Computed values

| crystal | theory | remark | E<sub>a</sub> from the adsorbed reactant [eV] | E<sub>a</sub>,app (from the gas-phase reactant) [eV] |
|---|---|---|---|---|
| reaction NbH3Cp2* → NbH2Cp2* + H* on Si-terminated NbSi2(10-12) | RPBE//rev-vdW-DF2 | the surface itself rearranges | 0.78 | 0.62 |